Calculated properties

## cesium tin oxide (Cs$_{2}$Sn$_{2}$O$_{3}$) (R$\bar{3}$m, no. 166)
DFT-PBEsol results
lowest optical-branch frequency at the BZ center (negative for an imaginary mode): 35.11 cm-1

## CaF2 (Fm-3m)
PET-OMAD-S (machine-learned potential) results
orientation-averaged phonon thermal conductivity at room temperature: 9.033 W/m-K
direction-averaged lattice contribution to the thermal conductivity at room temperature with every element isotopically pure: 9.077 W/m-K
experiment: thermal conductivity = 9.5 W/(m K) (298 K)

## copper aluminum tin selenide (CuAlSnSe$_{4}$) (I$\bar{4}$, no. 82), under biaxial strain of +1% in the (001) plane
DFT-HSE06 results
lattice strain perpendicular to the (001) planes: -0.937 %

## ScGaN2 (Amm2)
DFT-r2SCAN results
mean atomic volume: 10.5 A^3/atom